formula, symmetry, case, functional, remark, result
Au2CuIn, Pmmm, -, rev-vdW-DF2, -, "near-Fermi-level density of states (DOS, window half-width ≈ 0.2 eV) 0.297 states/eV per atom; Fermi-surface average of vF 11.27 10⁵ m/s"
face-centered cubic gold, -, +1.6% biaxial strain parallel to (001), r²SCAN, -, "near-Fermi-level density of states (DOS, window half-width ≈ 0.2 eV) 0.270 states/eV per atom; Fermi-surface average of vF 14.17 10⁵ m/s"
AuPb2Ga2, Aea2, at the lattice parameters of AuPb2Sn2, RPBE, -, "near-Fermi-level density of states (DOS, window half-width ≈ 0.2 eV) 0.509 states/eV per atom"
SrAlSn, P-6m2, -, r²SCAN, -, "near-Fermi-level density of states (DOS, window half-width ≈ 0.2 eV) 0.359 states/eV per atom; Fermi-surface average of vF 6.741 10⁵ m/s"
BiRuAl2O6, R3, at the lattice parameters of BiRuFe2O6, PBEsol, -, "near-Fermi-level density of states (DOS, window half-width ≈ 0.2 eV) 0.454 states/eV per atom; spin polarization near the Fermi level -96.37 %; maximum local spin moment 0.763 μB"
HfTi3Si2Ge2, Pm, at 6 GPa, r²SCAN, -, "near-Fermi-level density of states (DOS, window half-width ≈ 0.2 eV) 0.243 states/eV per atom"
ZrWN2, R-3m, -, PBE, -, "near-Fermi-level density of states (DOS, window half-width ≈ 0.2 eV) 0.473 states/eV per atom; Fermi-surface average of vF 6.139 10⁵ m/s"
simple cubic arsenic, -, -, rSCAN, -, "near-Fermi-level density of states (DOS, window half-width ≈ 0.2 eV) 0.401 states/eV per atom; Fermi-surface average of vF 16.34 10⁵ m/s"
L21 MnFe2Al, -, "+2.4% uniaxial deformation along [110], cell otherwise fixed", PBEsol, not the ground state; doubtful, "near-Fermi-level density of states (DOS, window half-width ≈ 0.2 eV) 0.471 states/eV per atom; spin polarization near the Fermi level 82.89 %"
MnCoPd2, Pmmm, +2.4% biaxial strain parallel to (100), PBE, -, "near-Fermi-level density of states (DOS, window half-width ≈ 0.2 eV) 0.857 states/eV per atom; Fermi-surface average of vF 3.097 10⁵ m/s; spin polarization near the Fermi level -64.51 %; maximum local spin moment 3.779 μB; strain energy 14.29 meV/atom; ⟨σ∥⟩ (tension positive) 6.571 GPa"
Ti2MnFe, P4/mmm, +1.5% biaxial strain parallel to (001), PBE, -, "near-Fermi-level density of states (DOS, window half-width ≈ 0.2 eV) 0.627 states/eV per atom; Fermi-surface average of vF 3.875 10⁵ m/s; spin polarization near the Fermi level -49.07 %; maximum local spin moment 0.780 μB; strain energy 6.957 meV/atom; ⟨σ∥⟩ (tension positive) 5.533 GPa"
Hf2Ta3C5, R-3m, +1% uniaxial strain along [1-100], revTPSS, -, "near-Fermi-level density of states (DOS, window half-width ≈ 0.2 eV) 0.251 states/eV per atom"